Simulation summary

1. BeSiO3 in Ibam: HSE calculated band gap 7.55 eV
2. CeCl3·7H2O in P-1: HSE calculated band gap 4.76 eV